formula	space group	method	result
Zr4AuZnC2	P-6m2	r²SCAN	ρλ along the worst axis 45.9 ×10⁻¹⁶ Ω m²
Pt5Zn4Ga	P4/mmm	r²SCAN	ρλ along the worst axis 13.7 ×10⁻¹⁶ Ω m²
tetragonal WMnPd14	P4/mmm, tetragonal	r²SCAN	ρλ along the worst axis 14.4 ×10⁻¹⁶ Ω m²; current spin polarisation P 0.0 %
orthorhombic BaRhAl	Pnma, orthorhombic	r²SCAN	ρλ along the worst axis 23.3 ×10⁻¹⁶ Ω m²